{"formula": "orthorhombic CaMg2Ga", "sg": "Cmcm", "xc": "r2SCAN", "ΔEf [eV/atom]": -0.30}
{"formula": "hexagonal Ta4InC2S", "sg": "P-6m2", "xc": "r2SCAN", "plasma energy [eV]": 4.78, "Fermi-surface rms average of vF [×10⁵ m/s]": 6.20, "product of resistivity and mean free path [×10⁻¹⁶ Ω m²]": 14.3, "minimum unscreened plasma frequency [eV]": 2.40, "plasma frequency along the direction where it is highest [eV]": 5.61, "electrical resistivity times electron mean free path (ρ·λ) for transport along the best axis [×10⁻¹⁶ Ω m²]": 10.7}
{"formula": "orthorhombic Sc6Rh2Pd", "sg": "Fmmm", "xc": "r2SCAN", "number of interstitial electrons per formula unit": 0.30}
{"formula": "trigonal Mg6Rh2Ag", "sg": "P-3m1", "xc": "r2SCAN", "remark": "metallic, and in good metals electrons carry most of the heat", "bulk-to-shear modulus ratio": 2.87, "longitudinal wave velocity [km/s]": 4.79, "shear sound velocity [km/s]": 2.34, "vm [km/s]": 2.63, "Debye temperature [K]": 303, "κph,min [W/(m·K)]": 0.79}
{"formula": "tetragonal VAgSb", "sg": "P4/nmm", "xc": "r2SCAN", "Im ε_inter at ħω = 3 eV": 16, "Im ε_inter at ħω = 5 eV": 8.3}
{"formula": "tetragonal Zr2TiNi4Sb4", "sg": "I-42m", "xc": "r2SCAN", "E_hull [meV per atom]": 13, "atomisation energy per atom [eV/atom]": 4.76, "mass density [g cm⁻³]": 7.36, "formation energy E_f calculated with spin–orbit coupling (SOC) [eV/atom]": -0.682}
{"formula": "VAsO2Br", "sg": "P21/m", "xc": "r²SCAN+U", "ΔEf [eV/atom]": -1.39}
{"formula": "Pt9ZnGa2", "sg": "P4/mmm", "xc": "r2SCAN", "elastic stiffness constant C11 [GPa]": 317, "elastic stiffness constant C12 [GPa]": 202, "elastic stiffness constant C13 [GPa]": 200, "elastic stiffness constant C33 [GPa]": 316, "elastic stiffness constant C44 [GPa]": 100, "elastic stiffness constant C66 [GPa]": 103}
{"formula": "triclinic MgV5O10", "sg": "P1", "xc": "r²SCAN+U", "effective hole mass along a direction tilted 27° from the normal to the b–c plane [m0]": 2.4, "hole effective mass at 25° from the normal to the ab plane [m0]": 4.5, "hole effective mass at 32° from the a axis [m0]": 24}
{"formula": "SrCoF5", "sg": "C2/c", "xc": "r²SCAN+U", "T_MFA [K]": 138, "Weiss temperature [K]": -143, "magnon bandwidth [meV]": 18, "fastest spin-wave speed [km/s]": 11}
{"formula": "AuIn2Te", "sg": "Pmn21", "xc": "r²SCAN+rVV10", "ρλ figure of merit along the worst transport axis [×10⁻¹⁶ Ω m²]": 57.2}
{"formula": "orthorhombic MoMn4SiC", "sg": "Cmc2_1", "xc": "r2SCAN", "Fermi-level density of states [per eV per atom]": 0.26}
{"formula": "Ca2InBiAs", "sg": "P21/m", "xc": "r²SCAN+rVV10", "Fermi-level density of states [per eV per atom]": 0.17}
{"formula": "Ni8RhPt2", "sg": "C2/m", "xc": "r2SCAN", "average partial charge on nickel by Bader partitioning [e]": 0.18, "average partial charge on rhodium by Bader partitioning [e]": -0.31, "average partial charge on platinum by Bader partitioning [e]": -0.56}
{"formula": "orthorhombic IrCu5Al6", "sg": "Immm", "xc": "r2SCAN", "elastic stiffness constant C44 [GPa]": 119, "elastic stiffness constant C55 [GPa]": 23.0, "elastic stiffness constant C66 [GPa]": 116}
{"formula": "Ti2CoSi2", "sg": "C2/m", "xc": "r2SCAN", "bulk elastic modulus [GPa]": 167}
{"formula": "orthorhombic Hf6ZrNb", "sg": "Amm2", "xc": "r2SCAN", "magnitude of the Nb quadrupole coupling constant [MHz]": 27.1, "position of the highest-frequency peak in the niobium NQR spectrum [MHz]": 4.51}
{"formula": "tetragonal Ba3LaTi4O12", "sg": "P4/mmm", "xc": "HSE06", "calculated energy gap [eV]": 0.00}
{"formula": "orthorhombic Y2AgGa3", "sg": "Fmmm", "xc": "r2SCAN", "Y 4d PDOS at EF (states/eV/Y atom)": 0.86, "Ag 4d PDOS at EF (states/eV/Ag atom)": 0.082, "Ga 4s PDOS at EF (states/eV/Ga atom)": 0.012, "Ga 4p PDOS at EF (states/eV/Ga atom)": 0.29}
{"formula": "tetragonal Ti4BiSb", "sg": "I4mm", "xc": "r2SCAN", "volume dependence of the magnetic moment, ∂ln m/∂ln V": 2.65, "modulus of hydrostatic compression [GPa]": 89.9}
{"formula": "tetragonal La2Co3RhAs4", "sg": "P-4m2", "xc": "r2SCAN", "bulk elastic modulus [GPa]": 131}
{"formula": "monoclinic Cs2Na2P2S6", "sg": "C2/m", "xc": "r²SCAN+rVV10 shifted to the HSE06 gap", "threshold energy for direct absorption of 1 per micrometer [eV]": 4.09, "calculated absorption onset relative to the band gap [eV]": 0.65, "threshold energy for direct absorption of 10 per micrometer [eV]": 4.51, "α_direct at λ = 589 nm [per μm]": 0.00, "ideal solar cell efficiency η (thickness L = 0.5 μm, direct absorption) [%]": 0.1}
{"formula": "monoclinic BiIr4S8", "sg": "C2/m", "xc": "r2SCAN", "elastic stiffness constant C11 [GPa]": 201, "elastic stiffness constant C12 [GPa]": 83.3, "elastic stiffness constant C13 [GPa]": 73.6, "elastic stiffness constant C22 [GPa]": 236, "elastic stiffness constant C23 [GPa]": 68.0, "elastic stiffness constant C33 [GPa]": 234}
{"formula": "TlNpO2(CO3)", "sg": "P63/mmc", "xc": "r²SCAN+U", "mean atomic volume [Å3/atom]": 15.3}
{"formula": "hexagonal Ta4AlC2P", "sg": "P-6m2", "xc": "r2SCAN", "ρλ figure of merit along the worst transport axis [×10⁻¹⁶ Ω m²]": 27.1}
{"formula": "rhombohedral Tl4La3CeSe8", "sg": "R-3m", "xc": "HSE06", "calculated energy gap [eV]": 2.03}
{"formula": "BaAu2Zn", "sg": "R-3m", "xc": "r2SCAN", "Fermi-level density of states [per eV per atom]": 0.43}
{"formula": "C10H10Br8N2Sn", "sg": "P-1", "xc": "r²SCAN+rVV10 shifted to the HSE06 gap", "threshold energy for direct absorption of 1 per micrometer [eV]": 3.39, "calculated absorption onset relative to the band gap [eV]": 0.18, "threshold energy for direct absorption of 10 per micrometer [eV]": 3.79, "α_direct at λ = 589 nm [per μm]": 0.00, "ideal solar cell efficiency η (thickness L = 0.5 μm, direct absorption) [%]": 1.8}
{"formula": "V2RhC", "sg": "R3m", "xc": "r2SCAN", "mean atomic volume [Å3/atom]": 11.4}
{"formula": "monoclinic Na2Cu2TeO6", "sg": "C2/m", "xc": "r²SCAN+U", "unsigned on-site spin magnetic moment (Cu, w/ SOC) [μ_B]": 0.68}
{"formula": "YMnNiSi2", "sg": "I-4m2", "xc": "r2SCAN", "T_MFA [K]": 469, "Weiss temperature [K]": 469, "magnon bandwidth [meV]": 117}
{"formula": "monoclinic Ba2CaUO6", "sg": "P2_1/c", "xc": "r²SCAN shifted to the HSE06 gap with spin–orbit coupling", "refractive index along the b axis at 589 nm": 1.97, "n (λ = 589 nm, E at 46° to c)": 1.97, "principal refractive index at 589 nm (10° from a)": 1.99}